[RPBE//r²SCAN+rVV10] (100)-oriented CoO with a clean surface, reaction Co* + 2 Hacnac(g) → Co vacancy holding 2 H + Co(acnac)2(g) (acnac = 4-iminopent-2-en-2-olate) at a top Co atom (originally bonded to 5 O), periodic surface cell, 1.42 nm² in area (remark: r2SCAN+rVV10 missed its lab check on which materials etch; a structure isn't fully relaxed; another spin state is close in energy): net reaction energy per atom removed = -1.11 eV
[r²SCAN+rVV10] hydroxylated monoclinic HfO2(-111), with 2.3 terminal OH and 2.3 bridging OH per nm², reaction O-H* + MoF6 → O-MoF5* + HF (first ligand exchange), 1.31 nm² cell (remark: not checked against measurements; a surface atom is also pulled from its site; other bonds change too): reaction energy from separated reactants to separated products = -2.73 eV
[r2SCAN] CuAu [P4/mmm], (111) cleavage, L10 phase, interplanar spacing 2.23 Å at the cut, each face terminated by both Cu and Au: normal traction Tn at rigid opening δ = 1.4 Å = 7.48 GPa, normal traction Tn at rigid opening δ = 1.9 Å = 4.21 GPa, normal traction Tn at rigid opening δ = 2.6 Å = 1.74 GPa, normal traction Tn at rigid opening δ = 3.6 Å = 0.47 GPa
[PBE0-D3(BJ)//ωB97X-D3(BJ)] protonolysis reaction Al(CH₃)₂Cl + CH₃C(O)OH → Al(CH₃C(O)O)(CH₃)₂ + HCl in the gas phase: ΔH_rxn at 298 K = -42.6 kJ mol⁻¹
[PBEsol on r²SCAN geometries] Bi on Zr's site in amorphous Ru50Zr50, mean over sites (remark: not checked against measurements; a learned potential made the glass; only 1 site gave a value): E_sub with μ_Bi and μ_Zr set to the bulk elements = 1.33 eV
[r2SCAN] amorphous Ga-Zn oxide (Ga:Zn = 1:1), Zn atom (bonded to 4 O; 3.53 Å from the defect) (the higher in coupling of 2 such) at an O vacancy holding one H (charge -1; as H on metal; the missing O was bonded to 2 Ga and 1 Zn; nearest metals Ga at 1.7 Å, Ga at 2.0 Å, Zn at 2.2 Å, Ga at 3.6 Å and Ga at 3.6 Å) (remark: such values missed their lab check; a learned potential made the glass; metals trap two of the electrons; the sign means little, as η is near 1): ⁶⁷Zn NMR quadrupolar coupling parameter C_Q = 17.5 MHz, asymmetry parameter of the nuclear quadrupole interaction = 0.98
[DD-r²SCAN] c-Si, Zn_Si-Ga_Si complex, spin-polarized, total moment 1 μB at charge state 0 and 0 μB at charge state -1 (remark: depends on the cell's size; from an extrapolated curve; such barriers missed their lab check, and real ones can be far lower): classical electron trapping barrier from configuration-coordinate potential energy curves, defect charge 0 before capture = 1.58 eV, hole capture barrier Eb (classical, CCD, initial charge state q = -1) = 0.51 eV
[r2SCAN] β-Ga₂O₃ [C2/m], Li_Ga-C_O complex, charge +2, at a 6-fold site of Ga, 3-fold site of O and a 4-fold site of O, C1 symmetry, local vibrational mode: the highest of 3, mainly a stretch of O-C (remark: its lab check passed, but had no case like this; the structure may be metastable in r2SCAN): harmonic frequency = 1349 cm-1, vibrational frequency in the harmonic approximation with the defect's C labelled as ¹³C rather than ¹²C = 1314 cm-1, harmonic frequency ω with an O atom 1.28 Å away from the defect's C labeled as ¹⁸O instead of ¹⁶O = 1330 cm-1
[rev-vdW-DF2//r²SCAN+rVV10] hydroxylated alpha-Al₂O₃ (0001) surface with 15.3 bridging OH groups per square nanometre, reaction O-AlMe(OiPr)* + O3 → O-AlMe(OCMe2-OOOH)* (oxidant's insertion; following O-H* + AlMe2(OiPr) → O-AlMe(OiPr)* + CH4; the grafted Al is bonded to one O and one OH of the surface), slab model with a 1.37 nm² lateral cell (remark: not checked against measurements; a barrierless path may exist; a higher saddle may lie on the way; a lower path may exist; a spin crossing wasn't calculated; one determinant describes ozone poorly): apparent activation energy (TS relative to the separated reactants) = -0.46 eV, barrier for the reverse reaction = 1.78 eV
[transition-state theory on rev-vdW-DF2//r²SCAN+rVV10] GaAs (110) surface, otherwise clean, reaction H* + H* → H2(g) (recombinative desorption) at two bonded surface atoms (Ga-H and Sb-H), slab model with a 1.35 nm² lateral cell (remark: r2SCAN+rVV10 missed its lab check on barriers): common logarithm of the reaction rate constant over the barrier (s⁻¹) at T = 400 °C = 6.1, common logarithm of the reaction rate constant over the barrier (s⁻¹) at T = 550 °C = 7.4, common logarithm of the reaction rate constant over the barrier (s⁻¹) at T = 700 °C = 8.3
[RPBE//rev-vdW-DF2] the reaction CH3CH2OH* → CH3CHOH* + H* on Mo(110) precovered with 2.3 acac per nm², 1.75 nm² cell, acac: acetylacetonate (remark: the layer has a lower arrangement that the search missed; the clean surface's cell may differ in width): ETS(covered) − ETS(clean), both relative to the gas phase = 0.84 eV
[RPBE] O diffusing along the Ir(111)/TiN(111) CSL interface (Ti termination), periodic interface cell with 16:13 surface cells, 13.9° between the lattices, TiN strain 0.8% × 0.8% (remark: the same calculation in r2SCAN missed its lab check; an idealized interface): oxygen interstitial migration energy in the [1̄01] direction = 1.43 eV, oxygen interstitial migration energy in the [12̄1] direction = 1.43 eV
[ωB97M-V/SMD//B3LYP-D4 with no outer waters and a literature proton hydration energy] aqueous equilibrium [Ce(C6H4O2)2(H2O)4]⁻ ⇌ [Ce(C6H4O2)2(OH)(H2O)]²⁻ + 2 H2O + H⁺, ligand, in any protonation state: catecholate (remark: this method missed its lab check; the method's mean absolute error on like measurements is 4.1 log units): acid dissociation constant (pKa) at 25 °C = 11.5, ΔG°_rxn(25 °C) = 65.9 kJ mol⁻¹
[r²SCAN+rVV10] SiH3(NMe2) adsorbed on AlN(0001), with OH on three in four of the top Al atoms and H2O on the rest, coverage 1.00 per nm², intact (remark: the slab has an unscreened polarization field; the surface is metastable, as it has a lower form; at best metastable, as a reacted form is lower in r2SCAN+rVV10): surface deformation energy = 0.56 eV, deformation energy of the adsorbate = 0.12 eV, E_int between the deformed adsorbate and surface = -1.27 eV, nonlocal dispersion contribution to the adsorption energy = -0.32 eV
[rev-vdW-DF2] surface reaction Si₃H₈* → SiH₃SiHSiH₃* + H* on silicon-terminated Mo₃Si(110) precovered with 3.0 CO/nm², slab area 1.35 × 10⁻¹⁴ cm² per cell (remark: not checked against measurements; it may split as it lands; an adsorbate has partly split): reaction energy relative to isolated adsorbed species, without coadsorbate interactions = -0.21 eV
[r²SCAN+rVV10//rev-vdW-DF2] Al(CH₃)-precovered (5.7 nm⁻²), Al-terminated Al₃Ti(110) with adsorbed CH₃, slab area 1.4 × 10⁻¹⁴ cm² per cell (remark: the same calculation in rev-vdW-DF2 missed its lab check on clean surfaces; the layer rearranges into a lower form than its reference; the search may have missed a lower arrangement of the layer): E_ads (negative if bound) = -1.90 eV, ΔΔE_ads vs. clean surface (positive = weaker binding) = -0.14 eV
[r²SCAN+rVV10] (2×1)-reconstructed Ge(100) with one H on every dimer atom after H→Cl exchange of 3.1 per nm², periodic surface cell, 1.28 nm² in area (remark: from a provisional projection): ICOHP(Cl-Ge), mean for added Cl bonded to 1 Ge = -6.21 eV, mean ICOBI per Cl–Ge bond, added Cl with 1 Ge neighbors = 0.87
[ωB97M(2) with measured sublimation enthalpies and rev-vdW-DF2's formation energy of the solid] reaction Ni(CH2CHCH2)Cp(g) + AlI3(g) → NiAl(s) + CpH(g) + 1/2 CH2CHCHCH2(g) + 1/2 C2H2(g) + 3/2 I2(g) (remark: the same calculation in ωB97M-V missed its lab check): ΔrH(298 K) = 3.92 eV
[r²SCAN ΔSCF on r²SCAN+rVV10 geometries] amorphous InGaZnO4 with 6.9 OH per nm², surface Zn atom (bonded to 3 O, and to N of the adsorbate; 1.0 Å below the adsorbate-free surface's top heavy atom) beside intact adsorbed (3-dimethylaminopropyl)dimethylindium, coverage 0.86 per nm² (remark: its lab check passed, but had no case like this; one small patch, and a learned potential made the glass; the surface is metastable, as it has a lower form; partly dissociated, with a bond stretched by over 18%; a bond of the surface opens): ΔBE(Zn 2p3/2) vs. the substrate peak = 0.19 eV, Zn 2p3/2 CLS in the initial-state approximation, relative to the substrate peak = 0.01 eV, ΔBE_final(Zn 2p3/2) vs. substrate peak = 0.18 eV
[PBEsol on r²SCAN geometries] RuTi [Pm3̄m], point defect Ge_Ti (remark: not checked against measurements): solution energy of Ge relative to bulk Ge and bulk Ti = 0.27 eV
[RPBE//r²SCAN+rVV10] Cl-covered 4H-SiC(112̄0) (bare starting surface, 3.7 Cl nm⁻²), removal of one surface atom as SiCl(g), periodic surface cell, 1.07 nm² in area (remark: not checked against measurements; an upper bound): ΔE_removal at the most favorable site found, with any ligands drawn from the surface = 3.78 eV
[r²SCAN+rVV10//rev-vdW-DF2] SiHCl₃* dissociation into SiHCl₂* and Cl* on Si-terminated TaSi₂(101̄2) with 7.9 preadsorbed Br atoms per nm², slab area 1.53 × 10⁻¹⁴ cm² per cell (remark: the same calculation in rev-vdW-DF2 missed its lab check on clean surfaces' barriers; the surface itself rearranges; the layer has a lower arrangement that the search missed; the layer rearranges into a higher form than its reference, and a lower one may exist; may include a further rebuilding of the surface; only an estimate, as no saddle converged): Ea from the adsorbed reactant = 2.72 eV
[r²SCAN+rVV10] single Cr adatom at an A step (with a square microfacet) of Cu(111): step-foot site energy referenced to the terrace = -0.590 eV
[HSE06] an O vacancy with added 2 F near the interface of monoclinic HfO2(001) on amorphous SiO2, 2.0 Å into the amorphous SiO2 from interface 1 (remark: one site in one model; shallow levels aren't counted): stable charge across the gap of monoclinic HfO2 = 0.00 e
[PBEsol] S at the coincidence interface of Ir(111) with N-terminated WC-type TaN(0001), one solute atom per 1.02 nm², matched at 16:13 surface cells, rotated by 13.9°, TaN strained by 2.7% and 2.7% (remark: not checked against measurements; an idealized interface, with no sites tried inside the TaN): ΔE_seg for the most stable segregation site, bulk Ir substitutional reference (negative = attractive) = -2.47 eV
[HSE06 on r²SCAN geometries] amorphous In-Zn oxide (In:Zn = 1:3), In atom (bonded to 6 O; 3.70 Å from the defect) at an O vacancy holding one H (charge -1; as H on metal; the missing O was bonded to 3 In and 1 Zn; nearest metals Zn at 1.8 Å, In at 1.9 Å, Zn at 2.0 Å, In at 2.8 Å and In at 3.7 Å) (remark: such values missed their lab check, which had only other elements; a learned potential made the glass; it may ionize in a larger cell; metals trap two of the electrons, and in HSE06 such forms are almost never as stable as charge +1; includes a lasting rearrangement of the glass): ¹¹⁵In NQCC (C_Q) = 147 MHz
[HSE06] adsorbed Ni adatom on a free-standing single puckered layer of GeSe (remark: the same atoms are lower as another defect; not checked against measurements): binding energy of the free neutral atom to the sheet (positive if bound) = 2.29 eV
[HSE06 on r²SCAN geometries] a-In-Ga-O (cation ratio In:Ga = 2:1), O atom (bonded to 3 In and 1 Ga at 1.98 to 2.27 Å), defect-free, melt-quenched sample 8 (remark: such values missed their lab check; a learned potential made the glass): oxygen-17 quadrupolar coupling C_Q = 2.93 MHz
[r2SCAN] amorphous In-Ga oxide (In:Ga = 1:1), O atom (neighbours Ga at 1.82 Å (which has 4 O), Ga at 1.87 Å (4 O), In at 2.14 Å (5 O); 2.8 Å from the defect) at an O vacancy (charge +1; the missing O was bonded to 1 In and 2 Ga; nearest metals Ga at 1.6 Å, In at 2.1 Å, Ga at 2.8 Å, In at 3.4 Å and Ga at 3.5 Å) (remark: a learned potential made the glass): local s spin magnetization inside the PAW sphere = 0.005 electrons, p component of the local spin magnetization in the PAW sphere = 0.034 electrons
[r2SCAN] wurtzite GaN [P6₃mc], Zn_Ga-Be_Ga complex, spin-polarized, total moment 1 μB at charge state -1 and 0 μB at charge state -2 (remark: the pair isn't bound at some charges; such values missed their lab check): effective mode energy in charge state -1, one-dimensional -1/-2 configuration coordinate = 30 meV, structural relaxation energy of the q = -2 state from the atomic positions of the q = -1 state = 0.33 eV, Huang–Rhys factor for lattice relaxation after the charge-state change -1 → -2, evaluated in charge state -2 = 5.9, effective mode energy in charge state -2, one-dimensional -1/-2 configuration coordinate = 42 meV, full width at half maximum of the emission band at 0 K for electron capture at charge -1 = 0.36 eV
[HSE06] alpha-quartz SiO2 [P3221], S on O's site next to Sn on Si's site, net spin 1 μB at charge +1 and 0 μB at charge 0 (remark: such barriers missed their lab check, and real ones can be far lower): hole capture barrier Eb (classical, CCD, initial charge state q = 0) = 0.03 eV, non-radiative hole-capture barrier by Marcus theory, starting from charge state 0 = 0.01 eV
[G0W0@ωB97X-D3(BJ)//ωB97X-D3(BJ)] gaseous AlMeCl2, name: dichloro(methyl)aluminium (remark: not checked against measurements): negative of the energy of occupied level 2 relative to vacuum, counted from the highest, degenerate levels grouped = 11.9 eV, negative of the energy of occupied level 3 relative to vacuum, counted from the highest, degenerate levels grouped = 12.2 eV, negative of the energy of occupied level 4 relative to vacuum, counted from the highest, degenerate levels grouped = 12.6 eV, negative of the energy of occupied level 5 relative to vacuum, counted from the highest, degenerate levels grouped = 12.9 eV, negative of the energy of occupied level 6 relative to vacuum, counted from the highest, degenerate levels grouped = 13.4 eV, negative of the energy of occupied level 7 relative to vacuum, counted from the highest, degenerate levels grouped = 14.7 eV